Simulation summary

Hf3FeIr2 (space group P4/mmm), -2.4% biaxial strain in the (001) plane by r²SCAN -> spin polarisation near the Fermi level 39.81 %, largest spin moment on one atom 1.625 μB, energy relative to the unstrained cell 20.23 meV/atom, mean in-plane stress, positive in tension -7.158 GPa
MnPd2Al4 (space group R-3m), ferromagnetically ordered by HSE -> net moment 0.54 μB/atom
L12 VPd3, under biaxial strain of -1% in the (001) plane by GGA-PBEsol (remark: doubtful) -> mean Fermi velocity 2.130 10⁵ m/s
Zr2TaMn3 (space group P4/mmm), [001] axis strained by +1.6%, remaining dimensions unchanged by GGA-PBEsol -> mean distance to the nearest neighbour 2.676 Å, shortest distance from Zr to its first shell of neighbours 2.716 Å, longest distance from Zr to its first shell of neighbours 2.756 Å
ordered AlP0.625As0.375 (space group Amm2), ordered, space group Amm2, 38% unlike pairs by HSE -> volume 21.4 Å³/atom
Na2GeSSe2 (space group Cmc21) by GGA-PBEsol -> onset of strong absorption (10 per μm) 2.322 eV, reflectance at 589 nm 22.70 %, refractive index at 589 nm 2.811, extinction coefficient at 589 nm 0.148, refractive index at 193 nm 1.968, extinction coefficient at 193 nm 1.687
thoreaulite (Ta2SnO6), (010) plane strained biaxially by -4.5%, remaining dimensions unchanged by AM05 -> calculated band gap 1.83 eV
Hf4Mo (space group R-3m) by vdW-DF-cx (remark: doubtful: it includes the strain energy of another functional's geometry) -> energy of formation 0.02 eV/atom
AgCd2InS4 (space group I-42m) by revM06 -> calculated band gap 3.15 eV
CaAlGe (space group P-6m2) by PET-OMAD-S (machine-learned potential) (remark: without LO-TO splitting) -> top optical phonon 374 cm-1
La5P4Sb (space group Immm) by PET-OMat-S (machine-learned potential) -> energy of formation -1.49 eV/atom
ordered Mg0.25Cd0.25Zn0.25Hg0.25Te (space group Pmm2) by PBEsol+D3(BJ) -> mean electron mass 0.08 m_e